Calculations on interstitial Li in cubic BAs (space group F-43m) (charge +1, no free-carrier scattering, 1e20 defects/cm³, 300 K, relaxation-time approximation) with PBEsol (partly with r2SCAN force constants) + T-matrix and Boltzmann transport (remark: the same calculation in r2SCAN missed its lab check on dopants that give free carriers) yield a ν at 50% cumulative κL of 4.0 THz and a phonon MFP at 50% thermal conductivity accumulation of 390 nm.
Calculations on a zinc dopant on a zirconium site in baddeleyite (ZrO₂) (defects of charge -2 at 1×10²⁰ cm⁻³, 300 K, single-mode relaxation time approximation, no scattering by free electrons or holes) with r2SCAN + T-matrix and Boltzmann transport (remark: this method missed its lab check on dopants that give free carriers; the defect's scattering is probably a little low; the host's anharmonic force constants fit less well than usual) yield a ν at 50% cumulative κL of 2.8 THz and a phonon MFP at 50% thermal conductivity accumulation of 16 nm.
With HSE06 (partly with r2SCAN force constants) + T-matrix and Boltzmann transport, we obtain for an iron dopant on a silicon site in 4H-SiC (4H, Si h-site, charge state 0, defect density 1e20 cm-3, 300 K, BTE-RTA) (remark: the same calculation in r2SCAN missed its lab check; from a small supercell, whose images affect the defect strongly) a ν at 50% cumulative κL of 3.5 THz and a phonon MFP at 50% thermal conductivity accumulation of 1200 nm.
Calculations on zinc in an interstitial position in zinc-blende GeSi (space group F4̄3m) (ordered crystal model, 1E20/cm3 uncharged defects, 300 K, relaxation-time approx.) with r2SCAN + T-matrix and Boltzmann transport (remark: this method missed its lab check; the real, disordered material conducts heat much less well) yield a ν at 50% cumulative κL of 1.4 THz and a phonon MFP at 50% thermal conductivity accumulation of 820 nm.